Simulation summary

When the (001) surface of Mg5RhPd5Pb (I-4m2) is calculated with r2SCAN meta-GGA, the WF is 3.84 eV.
We ran r2SCAN meta-GGA on the (130) surface of TaMnAl (Cmcm) and found that its WF is 4.20 eV.
We ran r2SCAN meta-GGA on the CoGa₂Al (112) surface (Cmcm) and found that its WF is 4.29 eV.
When the La₂Ir (0001) surface (P3̄m1) is calculated with r2SCAN meta-GGA, the WF is 2.64 eV.
When the (01-12) surface of Zr2TaC2N (P-3m1) is calculated with r2SCAN meta-GGA, the WF is 2.85 eV.
We ran r2SCAN meta-GGA on the (103) surface of Fe2Co (I4/mmm) and found that its WF is 4.91 eV.
When the Pt₃AlGeSi (100) surface (P2₁/c) is calculated with r2SCAN meta-GGA, the WF is 4.88 eV.
We ran r2SCAN meta-GGA on the Ru₂ZrAl (112) surface (P4/mmm) and found that its WF is 3.86 eV.
When the Zr₃NbO (110) surface (Pm3̄m) is calculated with r2SCAN meta-GGA, the WF is 3.08 eV.
We ran r2SCAN meta-GGA on the Y₂ThNi₂ (001) surface (C2/m) (no spin) and found that its WF is 3.29 eV.
When the (031) surface of OsPt2 (Immm) is calculated with r2SCAN meta-GGA, the WF is 5.66 eV.
When the Zr₃As₂ (100) surface (Pnma) is calculated with r2SCAN meta-GGA, the WF is 3.81 eV.
When the (001) surface of Ba4MnCu4Al (P2/m) is calculated with r2SCAN+rVV10, the WF is 2.66 eV.
We ran r2SCAN meta-GGA on the Fe₄B (101) surface (P4̄2₁c) and found that its WF is 3.98 eV.
When the (0001) surface of Zr4InC2 (P63/mmc) is calculated with r2SCAN meta-GGA, the WF is 4.52 eV.
When the Sc₅Pd₄Pt₅ZnSn₄ (100) surface (Imm2) is calculated with r2SCAN meta-GGA, the WF is 4.02 eV.